DFT results

low-density amorphous InGaZnO<sub>4</sub> (5.24 g/cm³), O atom (bonded to 1 In and 2 Ga at 1.82 to 2.26 Å), defect-free, quenched sample 6 by LAK on r2SCAN geometries (remark: such values missed their lab check; a learned potential made the glass) => ¹⁷O C_Q 5.30 MHz